First-principles data

Al substituting for Ru at the Σ5 (310)[001] symmetric tilt grain boundary in CsCl-type RuAl, one antisite atom per 0.84 nm² / PBEsol (remark: not checked against measurements) / segregation energy from a substitutional site in bulk RuAl (negative if bound) (most stable site): -1.20 eV
Mn substituting for Ru at the coincidence interface of RuAl(110) with N-terminated TiN(111), substituting for Ru 0.6 Å from the interface plane, one solute atom per 1.64 nm², matched at 13:21 surface cells, rotated by 11.3°, TiN strained by 1.7% and -1.2% / r2SCAN (remark: not checked against measurements; an idealized interface, with no sites tried inside the TiN) / segregation energy from a substitutional site in bulk RuAl (negative if bound): -0.77 eV
Cu in place of Ru at the RuAl(110) / 3C-SiC(111) (Si-terminated) coincidence interface, substituting for Ru 3.2 Å from the interface plane, one solute atom per 1.64 nm², matched at 13:20 surface cells, rotated by 16.1°, SiC strained by 0.8% and -1.3% / r2SCAN (remark: not checked against measurements; an idealized interface, with no sites tried inside the SiC; the host has moments that may be an artifact) / segregation energy from a substitutional site in bulk RuAl (negative if bound): -0.02 eV
Si substituting for Ru at the metastable form of the coincidence interface of RuAl(110) with O-terminated α-quartz SiO2(0001), substituting for Ru 2.6 Å from the interface plane, one solute atom per 1.26 nm², matched at 10:6 surface cells, rotated by 0°, SiO2 strained by 1.1% and -1% / r2SCAN (remark: not checked against measurements; an idealized interface, with no sites tried inside the SiO2; the partner has distorted; the clean interface may be only metastable; may not be fully relaxed; the host has moments that may be an artifact; the interface was relaxed in a higher electronic state) / segregation energy from a substitutional site in bulk RuAl (negative if bound): -2.93 eV